1. N–B bond in gas-phase BN, parent molecule: boron mononitride: PBE0-D3(BJ)//ωB97X-D3(BJ) (remark: not checked against measurements) bond dissociation energy at 0 K 4.72 eV
2. removal of one hydrogen atom from an isolated (SiH3)2O molecule to leave SiH2(OSiH3): CCSD(T)//ωB97X-D3(BJ) (remark: not checked against measurements) bond dissociation energy at 0 K 3.96 eV